First-principles data

formula; symmetry; theory; a [Å]; unit cell dimension b [Å]; c-axis lattice parameter [Å]
ordered Ge₀.₁₂₅Si₀.₈₇₅; P1; PBEsol; 3.872; 8.639; 10.23